{"formula": "Tl4ThSe4", "sg": "C2/m, #12", "xc": "DFT-HSE06", "theoretical band-gap energy [eV]": 1.78}
{"formula": "PbRhIO6", "sg": "P312, #149", "xc": "DFT-r2SCAN", "energy above hull (E_hull) [meV per atom]": 35, "cohesive energy (E_coh) [eV/atom]": 3.72, "density ρ [g/cm^3]": 6.92, "E_form (SOC) [eV/atom]": -0.718}
{"formula": "Li4Al3Ge3O12Br sodalite", "xc": "DFT-r2SCAN", "electron DOS mass m_de [m₀]": 0.49, "effective conduction band density of states (300 K) [cm^-3]": 8.6e+18, "energy offset of the second conduction band from the first [eV]": 1.59, "effective hole mass [m₀]": 35, "density of states effective mass of holes [m₀]": 36, "effective density of states for holes at room temperature [cm^-3]": 5.5e+21}
{"formula": "C14H19N2O2", "sg": "Cc, #9", "xc": "r2SCAN+rVV10", "average C Bader charge [e]": 0.16, "average H Bader charge [e]": 0.07, "average O Bader charge [e]": -0.92, "average N Bader charge [e]": -0.83}
{"formula": "BaGeSi3O9", "sg": "P-6c2, #188", "xc": "DFT-r2SCAN", "formation energy from the elements [eV/atom]": -2.87}
{"formula": "Ru2ZnSi2", "sg": "P4/mbm", "xc": "DFT-r2SCAN", "mean imaginary part of the interband dielectric function from 800 to 2500 nm": 19}
{"formula": "TlUSe2Cl", "sg": "P21/m", "xc": "r2SCAN+rVV10", "Tl 6s PDOS per atom integrated over occupied states": 1.9, "barycentre of the filled part of the Tl 6s band referenced to the valence band edge E_v [eV]": -4.66, "Tl 6p PDOS per atom integrated over occupied states": 0.8, "U 6d PDOS per atom integrated over occupied states": 2.3, "U 5f PDOS per atom integrated over occupied states": 2.8, "barycentre of the filled part of the U 5f band referenced to the valence band edge E_v [eV]": -0.94}
{"formula": "Ba2YbSbO6", "sg": "Fm-3m", "xc": "DFT-r2SCAN", "absolute local spin moment on Yb including SOC [μ_B]": 0.86, "total spin mag. moment incl. SO coupling [μB per formula unit]": 0.91}
{"formula": "SrOsO4", "sg": "Pbcm, #57", "xc": "DFT-r2SCAN", "Drude plasma frequency [eV]": 0.52, "RMS Fermi velocity [×10⁵ m/s]": 0.97, "resistivity–mean free path product (ρλ) [×10⁻¹⁶ Ω m²]": 201, "smallest principal plasma frequency [eV]": 0.43, "maximum plasma frequency [eV]": 0.57, "product of resistivity and electron mean free path along the most favourable axis [×10⁻¹⁶ Ω m²]": 176}
{"formula": "Eu7Au3", "sg": "P63mc, #186", "xc": "DFT-r2SCAN", "N(E_F) including spin-orbit coupling [per eV per atom]": 1.14}
{"formula": "Na3LaSc2Se6", "sg": "C2/m", "xc": "r2SCAN+rVV10", "effective mass of holes in the a direction [m₀]": 0.56, "hole effective mass along [010] [m₀]": 0.62, "hole effective mass perpendicular to the ab plane [m₀]": 3.4}
{"formula": "Ni6InSb", "sg": "Pmm2, #25", "xc": "DFT-r2SCAN", "bulk modulus K [GPa]": 183}
{"formula": "Ag8Zn", "sg": "I4/mmm, #139", "xc": "DFT-r2SCAN", "shortest Ag–Zn bond length [angstrom]": 2.75, "shortest Ag–Ag bond length [angstrom]": 2.80}
{"formula": "Co2O(PO4)", "sg": "C2/c, #15", "xc": "r2SCAN+U", "average electron effective mass [m₀]": 5.80}
{"formula": "La4SbAs2Te", "sg": "P2/m, #10", "xc": "r2SCAN+rVV10", "bulk modulus K [GPa]": 66}
{"formula": "La2Cu3Zn2", "sg": "C2/m", "xc": "DFT-r2SCAN", "average La Bader charge [e]": 1.39, "average Cu Bader charge [e]": -0.60, "average Zn Bader charge [e]": -0.49}
{"formula": "CaVBr4", "sg": "C2/m, #12", "xc": "r2SCAN+U+rVV10", "formation energy from the elements [eV/atom]": -1.73}
{"formula": "WMo2Te4Se2", "sg": "P3m1", "xc": "r2SCAN+rVV10", "average electron effective mass [m₀]": 0.68}
{"formula": "CaCoGe3", "sg": "I4mm", "xc": "DFT-r2SCAN", "shortest Co–Ge bond length [angstrom]": 2.24, "shortest Ca–Ge bond length [angstrom]": 3.10}
{"formula": "Sc3CrFe8", "sg": "R3m, #160", "xc": "DFT-r2SCAN", "electric field gradient V_zz at Cr [×10²¹ V/m²]": 0.26, "EFG asymmetry (Cr)": 0.00, "Cr quadrupolar coupling constant C_Q (absolute value) [MHz]": 0.959, "highest nuclear quadrupole resonance frequency of chromium [MHz]": 0.479}
{"formula": "Na3OsO4(OH)2", "sg": "P21/m, #11", "xc": "r2SCAN shifted to the HSE06 gap", "long-wavelength refractive index": 1.95, "ε_∞": 3.82, "RI at 589 nm": 2.15, "Δn (long-wavelength limit)": 0.172, "Δn at 589 nm": 0.205, "direct absorption edge (α = 1 μm⁻¹) [eV]": 2.23}
{"formula": "K3PuBr6", "sg": "R-3", "xc": "r2SCAN+U", "energy above hull (E_hull) [meV per atom]": 23, "density ρ [g/cm^3]": 3.44}
{"formula": "Mg6CrO8", "sg": "Fm-3m", "xc": "DFT-HSE06", "theoretical smallest direct band-gap energy E_g,dir [eV]": 2.88}
{"formula": "C17H20N2", "sg": "P21", "xc": "r2SCAN+rVV10", "hole effective mass at 2° from the normal to the bc plane [m₀]": 11, "hole effective mass along [010] [m₀]": 17}